DFT results

Within DFT-PBEsol, ordered PbMg0.5Zn0.5Se2 [Pmmm] is found to have a ΔH_f of -0.54 eV/atom.
Mg2Ga2S5 [P-3m1] was studied in DFT (LDA) (remark: doubtful: it includes the strain energy of another functional's geometry), where its ΔH_f equals -1.13 eV/atom.
Within PET-OMat-S (machine-learned potential), Bi2AsSeCl [I-4m2] is found to have a ΔH_f of -0.01 eV/atom.
Within r²SCAN+rVV10, AlZnCo2Cu2Ti2 [P-4m2] is found to have a ΔH_f of -0.27 eV/atom.
Within DFT-r2SCAN, ZrSn3S3Se5 [Cm] (remark: doubtful: it includes the strain energy of another functional's geometry) is found to have a ΔH_f of -0.71 eV/atom.
Cu6Ni [C2/m] was studied in DFT-PBEsol, where its ΔH_f equals 0.00 eV/atom.
ordered Cd0.25Hg0.75S0.75Te0.25 [R3m] was studied in N12, where its ΔH_f equals -0.18 eV/atom.
Within DFT-PBEsol, GeC [P-6m2] is found to have a ΔH_f of 1.52 eV/atom.